Computed values

| formula | space group | case | theory | result |
|---|---|---|---|---|
| Sc2InN3 | P-3m1 | +1% uniaxial strain along [0001] | r2SCAN | lowest optical phonon at the zone centre (negative if imaginary) 119.6 cm⁻¹; mean electronic relative permittivity 8.406; long-wavelength refractive index (mean over directions) 2.899; birefringence (extraordinary less ordinary index) -0.029 |
| GeTiO₄ | P-42₁m, #113 | on the lattice of GeSiO4 | PBEsol | lowest optical phonon at the zone centre (negative if imaginary) -124.0 cm⁻¹; mean electronic relative permittivity 5.751; long-wavelength refractive index (mean over directions) 2.398 |
| SnGe₂SiO₈ | Cmm2, #35 | - | MACE-MPA-0+D3(BJ) (machine-learned potential) | lowest optical phonon at the zone centre (negative if imaginary) 148.4 cm⁻¹ |
| rock-salt HfN | Fm-3m | +2.4% biaxial strain in the (001) plane | PET-OMat-S (machine-learned potential) | lowest optical phonon at the zone centre (negative if imaginary) 417.2 cm⁻¹ |
| HfSSe | P3m1, #156 | +3% uniaxial strain along [0001] | optB88-vdW | lowest optical phonon at the zone centre (negative if imaginary) 112.6 cm⁻¹ |
| ZrTe₂ | P-3m1, #164 | -1% biaxial strain in the (0001) plane | PBE+D3(BJ) | lowest optical phonon at the zone centre (negative if imaginary) 101.5 cm⁻¹ |
| In₂AlGaSe₆ | P1, #1 | - | MACE-MPA-0 (machine-learned potential) | lowest optical phonon at the zone centre (negative if imaginary) 36.75 cm⁻¹ |
| rutile SnO₂ | - | +3% biaxial strain in the (001) plane | PBEsol | lowest optical phonon at the zone centre (negative if imaginary) 125.4 cm⁻¹ |
| TaCoCu | Cmcm | - | EAM (force field) | lowest optical phonon at the zone centre (negative if imaginary) 56.23 cm⁻¹ |
| KLaZr₂O₆ | Pmm2, #25 | - | SevenNet-0 (machine-learned potential) | lowest optical phonon at the zone centre (negative if imaginary) 40.71 cm⁻¹ |
| hexagonal-diamond Ge | P6₃/mmc, #194 | -2.25% uniaxial strain along [11-20], other dimensions held | PBE | lowest optical phonon at the zone centre (negative if imaginary) 48.78 cm⁻¹ |
| zinc-blende InSb | F-43m | -1% uniaxial strain along [111] | PET-MAD-S 1.6 (machine-learned potential) | lowest optical phonon at the zone centre (negative if imaginary) 176.0 cm⁻¹ |